r2SCAN+rVV10 predicts that a surface Mo atom (bonded to 10 Mo, and to 2 C and Mo of the adsorbate; 0.2 Å above the adsorbate-free surface's top heavy atom; one of 2 alike) beside intact adsorbed Mo(C6H6)2 on clean Mo(110) (surface coverage 0.89 nm⁻²) (remark: partly dissociated, with a bond stretched by over 18%; at best metastable, as a reacted form is lower) has a minimum Mo–Mo bond length of 2.74 Å, a largest bond length d(Mo–Mo) of 3.28 Å, a shortest surface–adsorbate Mo–C distance of 2.27 Å, a longest Mo–C bond length to the adsorbate of 2.42 Å and a Mo–Mo_ads bond length of 3.28 Å.